Computed values

compound & symmetry & method & result \\
\hline
tetragonal NaAgF$_4$ & I4/mcm & r²SCAN & V$_{zz}$ at the Na nucleus 0.31 ×10²¹ V/m²; sodium electric field gradient (EFG) asymmetry parameter 0.00; magnitude of e²qQ/h at the Na site 0.781 MHz; max. NQR freq. (Na) 0.390 MHz; V$_{zz}$ at the Ag nucleus -21.9 ×10²¹ V/m²; silver electric field gradient (EFG) asymmetry parameter 0.11 \\
La3Y3ScSe8 & R-3m & r²SCAN+rVV10 & V$_{zz}$ at the Sc nucleus 0.07 ×10²¹ V/m²; scandium electric field gradient (EFG) asymmetry parameter 0.00; magnitude of e²qQ/h at the Sc site 0.364 MHz; max. NQR freq. (Sc) 0.078 MHz \\
tetragonal Hf$_2$WRu$_5$B$_2$ & P4/mbm & r²SCAN & V$_{zz}$ at the B nucleus -0.07 ×10²¹ V/m²; boron electric field gradient (EFG) asymmetry parameter 0.34; magnitude of e²qQ/h at the B site 0.070 MHz; max. NQR freq. (B) 0.036 MHz \\
trigonal CsKPdF$_6$ & P3m1 & r²SCAN & V$_{zz}$ at the Cs nucleus 3.78 ×10²¹ V/m²; cesium electric field gradient (EFG) asymmetry parameter 0.00; magnitude of e²qQ/h at the Cs site 0.313 MHz; max. NQR freq. (Cs) 0.067 MHz; V$_{zz}$ at the K nucleus 0.38 ×10²¹ V/m²; potassium electric field gradient (EFG) asymmetry parameter 0.00 \\
orthorhombic CsOsO$_3$N & Pnma & r²SCAN & V$_{zz}$ at the Cs nucleus -4.68 ×10²¹ V/m²; cesium electric field gradient (EFG) asymmetry parameter 0.14; magnitude of e²qQ/h at the Cs site 0.389 MHz; max. NQR freq. (Cs) 0.083 MHz; V$_{zz}$ at the N nucleus -2.96 ×10²¹ V/m²; nitrogen electric field gradient (EFG) asymmetry parameter 0.13 \\
rhombohedral TiW$_7$ & R-3m & r²SCAN & V$_{zz}$ at the Ti nucleus 1.21 ×10²¹ V/m²; titanium electric field gradient (EFG) asymmetry parameter 0.00; magnitude of e²qQ/h at the Ti site 7.24 MHz; max. NQR freq. (Ti) 1.55 MHz \\
Pd9SnBi2 & P4/mmm & r²SCAN & V$_{zz}$ at the Sn nucleus -2.11 ×10²¹ V/m²; tin electric field gradient (EFG) asymmetry parameter 0.00; V$_{zz}$ at the Bi nucleus 4.72 ×10²¹ V/m²; bismuth electric field gradient (EFG) asymmetry parameter 0.00; magnitude of e²qQ/h at the Bi site 48.2 MHz; max. NQR freq. (Bi) 8.03 MHz \\
orthorhombic RaCu$_3$O$_4$ & Cmmm & r²SCAN+U & V$_{zz}$ at the Ra nucleus -36.2 ×10²¹ V/m²; radium electric field gradient (EFG) asymmetry parameter 0.05; V$_{zz}$ at the O nucleus 7.38 ×10²¹ V/m²; oxygen electric field gradient (EFG) asymmetry parameter 0.81; magnitude of e²qQ/h at the O site 4.57 MHz; max. NQR freq. (O) 1.25 MHz \\